DFT results

1. a-SiO2 of ordinary density, built by bond switching, containing one interstitial Li atom, charge q = +1, average of all cells: DD-PBE0 on r2SCAN geometries (remark: not checked against measurements; the glass is a bond-switching model) barrier to migrate 10 Å from its lowest site 0.71 eV
2. a free-standing (100) film of 8 cation layers cut from body-centred tetragonal (P42/mnm) AlN, indexed on a 5.3 × 5.3 × 3.1 Å cell, bare: r2SCAN+rVV10 (remark: not checked against measurements) mean bond length in cation layer 1 (counted from the surface, mean of both faces) 1.831 Å, mean bond length in cation layer 2 (counted from the surface, mean of both faces) 1.874 Å, mean bond length in cation layer 3 (counted from the surface, mean of both faces) 1.881 Å, mean bond length in cation layer 4 (counted from the surface, mean of both faces) 1.882 Å
3. interstitial H at the (114)[1-10] symmetric tilt grain boundary in C11b WSi2, one solute atom per 0.82 nm²: r2SCAN (remark: not checked against measurements) segregation energy from an interstitial site in bulk WSi2 (negative if bound) (most stable site) -1.04 eV
4. non-crystalline In-Zn oxide of metal composition In:Zn = 1:1, In atom (bonded to 5 O at 2.08 to 2.33 Å), pristine, quenched model 3: r2SCAN with semicore states (remark: such values missed their lab check, which had only other elements; a learned potential made the glass; the sign means little, as η is near 1) quadrupole coupling C_Q of ¹¹⁵In -303 MHz